First-principles data

Crystal & Space group & Case & Method & Remark & Result \\
\hline
α-aluminum oxide & R3̄c & La at the Al position adjacent to La at the Al position (La_Al–La_Al), charge +1, spin 1/2, about C1 symmetry & PBEsol on HSE06 geometries & - & sum of Al atomic spin populations -0.01 electrons; sum of La atomic spin populations 0.04 electrons; sum of O atomic spin populations 0.96 electrons \\
aluminum nitride & - & Ge at the Al position adjacent to a N-site vacancy (Ge_Al–V_N), charge -1, spin 1/2, about Cs symmetry & r2SCAN on HSE06 geometries & this charge is never the stable one & sum of Al atomic spin populations 0.60 electrons; sum of Ge atomic spin populations 0.09 electrons; sum of N atomic spin populations 0.31 electrons \\